DFT results

Calculations on Pb substituting for Sn (8-fold site) in La2Rh4AgSn3 (C222) (1 in 9) with PET-OMat-S (machine-learned potential) yield a substitution energy of 0.68 eV.
With HSE, we obtain for Cr_Mo in Na3MoCl6 (P-31c, no. 163) (1 of 4 replaced) a substitution energy of -1.14 eV.
Calculations on Pd_Si (12-fold site) in TiSi2 (C2/c, no. 15) (1 of 20 replaced) with SCAN+rVV10 (remark: doubtful: it includes the strain energy of another functional's geometry) yield a substitution energy of -0.03 eV.
Calculations on Sb_Ti in H-phase Ti2AlN (1 of 16 replaced) with r²SCAN+D3(BJ) yield a substitution energy of 4.76 eV.
With HSE, we obtain for Bi_Mg (6-fold site) in Mg2Mo3O8 (P63mc, no. 186) (1 of 4 replaced) (remark: doubtful: it includes the strain energy of another functional's geometry) a substitution energy of 4.63 eV.
Calculations on Ra_K in K2Te3 (Pnma, no. 62) (1 of 16 replaced) with GGA-PBEsol yield a substitution energy of -1.12 eV.
With GGA-PBEsol, we obtain for P substituting for O (next to 4 In) in In3AlO6 (P-6m2) (1 in 18) a substitution energy of 4.96 eV.
With GGA-PBEsol, we obtain for Sc_Y in BaY2S3 (P-3m1, no. 164) (1 of 8 replaced) a substitution energy of 0.54 eV.
Calculations on P_S in BaIn2S2Se2 (Cccm, no. 66) (1 of 8 replaced) with SCAN+rVV10 (remark: doubtful: it includes the strain energy of another functional's geometry) yield a substitution energy of 2.57 eV.
Calculations on Si substituting for P (next to 1 B) in GaBPSb (Cm) (1 in 6) with GGA-PBEsol yield a substitution energy of 0.93 eV.
Calculations on Al substituting for Zn in Zr5ZnSn3 (P63/mcm) (1 in 4) with HSE yield a substitution energy of -0.36 eV.
With GGA-PBEsol, we obtain for Mo_Mn in TaMnCo2 (Fm-3m, no. 225) (1 of 8 replaced) a substitution energy of 0.97 eV.
With optB88-vdW, we obtain for Al_Ge in Sr2Zn2GeSn (P-6m2, no. 187) (1 of 4 replaced) (remark: doubtful: it includes the strain energy of another functional's geometry) a substitution energy of 0.64 eV.
Calculations on Sn_Al in HfCu2Al (P63/mmc, no. 194) (1 of 8 replaced) with optB88-vdW (remark: doubtful: it includes the strain energy of another functional's geometry) yield a substitution energy of 0.96 eV.
Calculations on Li_Pt in Rb2PtTe2 (C2/m, no. 12) (1 of 7 replaced) with PET-OMat-S (machine-learned potential) yield a substitution energy of -0.37 eV.
Calculations on Br_S (site 1 of 4) in Bi5SbS4Te5 (P3m1, no. 156) (1 of 12 replaced) with HSE06+D3(BJ) (remark: doubtful: it includes the strain energy of another functional's geometry) yield a substitution energy of 0.09 eV.